Calculated properties

hydroxylated α-cristobalite SiO2(101) (4.9 OH/nm², single silanols), etch step (*O)Si(CH3)3 + HF(g) → *OH + SiF(CH3)3(g) (HF breaking the last Si-O back bond), 1.63 nm² supercell; HSE06-D3(BJ)//r2SCAN+rVV10; theoretical HOMO–LUMO gap of the thin slab before the step, including surface states: 6.76 eV; pre-reaction highest occupied energy level of the slab with respect to vacuum: -7.98 eV; lowest unoccupied level of the slab relative to the vacuum level before reaction: -1.21 eV; theoretical gap between the highest occupied and lowest unoccupied levels of the thin slab at the TS, including surface states: 6.16 eV; theoretical electronic band gap of the thin slab model at the end of the step, including surface states, with any evolved gas removed: 7.76 eV; highest occupied eigenvalue of the reacted slab, referenced to the vacuum level, with no gas-phase products present: -9.21 eV
F/Si(100)-(2×1) with F-Si-Si-F dimers, etch step F2(g) → F (on a further Si and a further Si) + F (on the site's own Si), with the surface's Si-Si parted (the first reaction of F2 near the Si-Si dimer bond of (*Si)2(*SiF)SiF; biaxially strained by +2%), 1.23 nm² supercell; HSE06-D3(BJ)//r2SCAN+rVV10 (remark: its k-points omit Γ, so the gap may be too wide); theoretical HOMO–LUMO gap of the thin slab before the step, including surface states: 1.84 eV; pre-reaction highest occupied energy level of the slab with respect to vacuum: -7.25 eV; lowest unoccupied level of the slab relative to the vacuum level before reaction: -5.41 eV; theoretical band gap of the thin slab with adsorbed products, including surface states: 1.46 eV